## BaLuAgS2Te (Cmcm)
PBEsol results
formation energy per atom: -1.44 eV per atom

## C6H8As2 (P21/c), at 8 GPa
PBEsol+D3(BJ) results
computed lowest direct bandgap: 0.787 eV

## HfSe₂ (hafnium diselenide) (Pa3̄, no. 205)
optPBE-vdW results
bulk modulus K: 86 GPa

## WOBr₄ (tungsten(VI) oxytetrabromide) (I4, no. 79), -1.5% biaxial strain in the (001) plane
r2SCAN+rVV10 results
lattice parameter a: 8.913 angstrom
unit-cell parameter c: 3.854 angstrom
density ρ: 5.635 g/cm^3
⟨d_NN⟩: 2.228 angstrom
minimum first-shell coordination distance d_min of Br: 2.457 angstrom
longest Br bond length in the first coordination shell: 2.457 angstrom
observed: unstrained WOBr4 (I4): a = 8.96, c = 3.93 Å